When ordered Zr0.25Hf0.75C (R-3m, no. 166) is calculated with PET-MAD-S 1.6 (machine-learned potential), the formation energy is -1.11 eV per atom.
We ran PET-OMat-S (machine-learned potential) on ZnPb3SSe3 (R3m, no. 160) and found that its formation energy is -0.46 eV per atom.